{"formula": "monoclinic C3H3FN2O3", "sg": "P21/m, #11", "xc": "r2SCAN+D3(BJ)", "atomic volume [Å3/atom]": 10.5}